DFT results

| Compound | System | Theory | Remark | Result |
|---|---|---|---|---|
| amorphous In-Ga-Zn-O (In:Ga:Zn = 4:1:1) | O atom (bonded to 2 In and 1 Ga; 3.12 Å from the defect) at an O vacancy holding one H (charge +1; as H on metal; the missing O was bonded to 3 In and 1 Ga; nearest metals In at 2.2 Å, In at 2.2 Å, In at 2.3 Å, Ga at 2.4 Å and In at 3.1 Å) | r2SCAN | not checked against measurements; a learned potential made the glass; without the cell's charged background, about 0.2 eV higher per unit of positive charge; with the core hole its sign may differ | initial-state O 1s core-level binding energy shift relative to the O average in the defect-free film -0.07 eV; initial-state O 1s core-level binding energy shift relative to the same atom in the defect-free structure 0.12 eV |
| amorphous AlN | one He atom, at one cell's bottleneck, in a ring of 4 Al and 4 N atoms, centred 1.69 Å from the nearest atom of the undisturbed glass, closest contact He to Al 1.80 Å | r²SCAN on r²SCAN+rVV10 geometries | not checked against measurements; a learned potential made the glass; bonds of the glass change; counted from a lower form of the glass | bottleneck energy of the easiest permeation path through the glass, relative to the permeant in vacuum 2.45 eV; Ea for diffusion (highest transition state on the easiest route through the glass vs. the most stable site) 1.84 eV |
| gas-phase ion-pair formation e⁻ + Ru(PhEt)(dmbd) → Ru(PhEt)⁻ + dmbd⁺ + e⁻ | PhEt: ethylbenzene, dmbd: 2,3-dimethylbutadiene | ωB97M-V//ωB97X-D3(BJ) | not checked against measurements | minimum energy thermochemically required for the reaction at 0 K 11.65 eV |
| O vacancy filled by one H in amorphous In-Ga-Zn oxide, In:Ga:Zn atomic ratio 5:1:3 | two H–In bonds (1.84 Å, 1.98 Å), first O neighbour of H at 2.58 Å, defect in the +1 charge state | r2SCAN | a learned potential made the glass; this method's wavenumbers just missed their lab check | maximum harmonic vibrational wavenumber of H 1546 cm^-1; QB(H) -0.44 e |